Task: estimate the rev-vdW-DF2 result for AlCl₃* → AlCl₂* + Cl* on Al-terminated RuAl(100) with 14.9 Al/nm² preadsorbed (surface cell area 1.07 nm²) (remark: the layer is metastable).
Answer: Al-Cl bond length in the transition state (breaking bond) 3.35 Å, TS imaginary mode frequency with a frozen slab (absolute value) 54 cm⁻¹ and ZPE(TS) − ZPE(reactant state) -0.01 eV